Calculated properties

Heusler ScPd₂In (wavelength: 633, thickness: 10) was studied in PBEsol, for the best-conducting or the mean polarisation, where its ħω_p of the lowest plasmon (most conductive polarisation or polarisation average) equals 11.90 eV.